Formula	Space group	System	Functional	Remark	Cell volume per atom [Å3/atom]
NiPd3	P4/nmm	-	PET-OMat-S (machine-learned potential)	-	14.2
CoNi7B4 (cobalt nickel boride)	Amm2	uniaxial [001] strain of -1%	PBEsol	-	8.4
half-Heusler ZrPdPb	-	-	EAM (force field)	-	25.9
Br4 Cl2 Cs2 Os1	I4/mmm	-	SevenNet-0 (machine-learned potential)	-	36.4
Ni-Au-Ga compound Ni3Au3Ga2	Pmmm	-	MACE-MPA-0 (machine-learned potential)	-	14.4
La8 P4 S1 Se2	C2/m	uniaxial [010] strain of -1.6%	MACE-MPA-0 (machine-learned potential)	-	28.7
Mn-Pd-Fe compound Mn4PdFe	Amm2	-	PBEsol	doubtful	11.1
Ba3GeAlSn2	Imm2	-	HISS	-	34.8
La4AuAg2Ga	R-3m	-	SevenNet-l3i5 (machine-learned potential)	-	27.7
BiS2 (bismuth sulfide)	C2/m	P = 2 GPa	r2SCAN	-	23.5
YCr2Ga2	I4/mmm	-	r2SCAN	-	18.5
Sc2NiSi4 (scandium nickel silicide)	Ibam	-	SevenNet-l3i5 (machine-learned potential)	-	16.7